Simulation summary

Task: estimate the PBE result for RuNiSi$_4$ in P4/mmm, No. 123.
Answer: elastic constant C33 207.2 GPa, elastic constant C44 64.63 GPa, Poisson's ratio (Hill average) 0.374, longitudinal speed of sound in a polycrystal 6.368 km/s, transverse speed of sound in a polycrystal 2.860 km/s and elastic Debye temperature 395.9 K

As measured, HfB2 (P6/mmm) has a Poisson's ratio of 0.12 (AlB2 type) and a Debye temperature of 499 K (calorimetric, low-temperature heat capacity).
Q: What does r2SCAN give for hexagonal HfB$_2$?
A: The elastic constant C33 is 465.8 GPa, the elastic constant C44 is 269.6 GPa, the Poisson's ratio (Hill average) is 0.134, the longitudinal speed of sound in a polycrystal is 7.305 km/s, the transverse speed of sound in a polycrystal is 4.747 km/s and the elastic Debye temperature is 722.9 K.